Computed values

## orthorhombic Na2GaMoF8 in Cmmm
r2SCAN+U shifted to the HSE06 gap results
n_a(589 nm): 1.50
refractive index along the b axis at 589 nm: 1.46
index of refraction for c-polarized light (589 nm): 1.50